DFT results

With PBEsol, we obtain for WIn2B2 (space group Imm2) a calculated VBM–CBM gap of 0.00 eV.

With HSE06, we obtain for cubic BaTiO<sub>3</sub> a calculated VBM–CBM gap of 3.20 eV. As measured, BaTiO3 (Pm-3m) has a band gap of 3.41 eV (thermal gap from high-temperature equilibrium conductivity (above 600 C), conductivity minimum vs PO2).

With PBEsol, we obtain for CuGaF<sub>4</sub> (space group Cmmm, No. 65) a calculated VBM–CBM gap of 0.00 eV.

Calculations on Fe<sub>4</sub>Co<sub>3</sub>Ni (space group Pmm2, No. 25) (biaxially strained by +1% in the (010) plane) with PBE yield a calculated VBM–CBM gap of 0.00 eV.

With PBE, we obtain for Pd<sub>8</sub>SiGe<sub>3</sub> (space group P-6m2, No. 187) (at the lattice parameters of Ni<sub>8</sub>SiGe<sub>3</sub>) a calculated VBM–CBM gap of 0.00 eV.

Calculations on a sheet of In2SbBr with HSE06 yield a calculated VBM–CBM gap of 1.53 eV.

With HSE06, we obtain for a sheet of CdCl2 (+3% uniaxial strain in its plane, at right angles to a shortest lattice vector) a calculated VBM–CBM gap of 5.21 eV.

With B3LYP, we obtain for KBr (space group Pm-3m) a calculated VBM–CBM gap of 5.64 eV. Measurements on KBr (rock salt, Fm-3m) find a band gap of 7.4 eV (mostly low-temperature values).

With AM05, we obtain for KScTi<sub>2</sub>O<sub>6</sub> (space group P4/mmm, No. 123) a calculated VBM–CBM gap of 1.86 eV.

Calculations on YGaAl2N4 (space group Pm) (at the lattice parameters of InGaAl2N4) with HSEsol yield a calculated VBM–CBM gap of 3.50 eV.

With SCAN, we obtain for VFeP (space group F-43m) a calculated VBM–CBM gap of 0.67 eV.

With HSE03, we obtain for CuGaW<sub>2</sub>O<sub>8</sub> (space group P2, No. 3) a calculated VBM–CBM gap of 1.28 eV.